Crystal  Case  Method  Remark  Result
wurtzite ZnO with Li on 16.7% of the cation sites and Sc on 16.7% of the cation sites  stress-free, one quasi-random Zn32Li8Sc8O48 cell, single domain  hybrid DFT (HSE06)  the same calculation in r2SCAN+rVV10 missed its lab check  piezoelectric coefficient d33 47.2 pm/V; piezoelectric coefficient d31 -16.6 pm/V; piezoelectric coefficient d15 -7.3 pm/V; thin-film piezoelectric coefficient d33,f along c, substrate-clamped 21.19 pm/V
CHOH(a) → HCO(a) + H(a) on the Ru(0001) facet  -  RPBE//rev-vdW-DF2  not checked against measurements  surface reaction energy ΔE, each adsorbate in its own cell -0.57 eV
electron-impact fragmentation of RuFCl₃ gas into the cation RuFCl₂⁺ and the atomic anion Cl⁻  -  B2GP-PLYP-D3(BJ)//ωB97X-D3(BJ)  not checked against measurements; a ground state's spin is unsure  E_th (thermochemical, 0 K) 8.59 eV
Co adatom defect in free-standing monolayer MoTe₂ (2H phase)  -  rev-vdW-DF2  the same atoms are lower as another defect; not checked against measurements  binding energy of the free neutral atom to the sheet (positive if bound) 2.37 eV